{"compound": "orthorhombic CuSr", "space_group": "Cmcm", "method": "DFT-PBEsol", "cell volume per atom [A^3/atom]": 27.0}